Computed values

Ag2Ni3Co (P3m1, trigonal) | MACE-MPA-0 (machine-learned potential) | stiffness matrix element C44: 30.98 GPa | Poisson's ratio (Voigt–Reuss–Hill average): 0.350 | vL (polycrystal): 4.727 km/s | transverse elastic wave velocity in the polycrystal: 2.269 km/s | elastic-constant Debye temperature TD: 319.7 K
AlPd2Ti (P6_3/mmc, hexagonal) | PET-OMAD-S (machine-learned potential) | stiffness matrix element C44: 30.05 GPa | Poisson's ratio (Voigt–Reuss–Hill average): 0.358 | vL (polycrystal): 5.367 km/s | transverse elastic wave velocity in the polycrystal: 2.520 km/s | elastic-constant Debye temperature TD: 338.4 K